Computed values

Formula	Case	Functional	Remark	Minimum bond distance r_min(Ti–O) [angstrom]	Longest Ti–O bond length [angstrom]	Minimum Ti–O bond distance to the substrate [angstrom]	Ti-O bond length to surface (max) [angstrom]	z − z(top heavy atom of the adsorbate-free surface) [angstrom]
surface-hydroxylated anatase TiO₂(001) (4.7 OH_t/nm²)	Ti atom (in C9H21O6Ti; bonded to 3 O, and to 2 O of the surface) of the adsorbed product of the step O-Ti(OiPr)3* + O3 → O-Ti(OiPr)2(OCMe2-OOOH)* (earlier: Ti(OiPr)4 binds at O-H and loses OiPr as iPrOH), coverage 0.78 per nm²	r2SCAN+rVV10	the real surface's full reconstruction is left out; the product may have lower forms	1.79	1.89	1.87	2.20	1.3